Simulation summary

acetic acid adsorbed on α-cristobalite SiO2(101) with 4.9 F per nm², adsorbed without dissociation, 0.61/nm² by RPA+rSE@PBEsol//r2SCAN+rVV10 (remark: not checked against measurements) -> energy of adsorption, negative when adsorption is favorable -0.50 eV